First-principles data

Task: estimate the r2SCAN result for tetragonal ZrRuN (P4/nmm).
Answer: net magnetic moment μ 0.20 μ_B/atom

Q: What does PBE give for Sc3PbSe4 (Pm-3m)?
A: The D(E) averaged from about 0.4 eV below to about 0.4 eV above EF is 0.667 states/eV per atom, the GH is 33.38 GPa, the modulus of elasticity (Hill average) is 86.16 GPa, the highest Γ-point phonon frequency of the simulation cell is 176.0 1/cm, the ΔE_mix vs. Fm-3m ScSe and Fm-3m PbSe is 169.5 meV/atom and the ν_VRH is 0.291.